1. K2FeO4 in Cmcm, No. 63: DFT-PBEsol net moment 0.29 μB/atom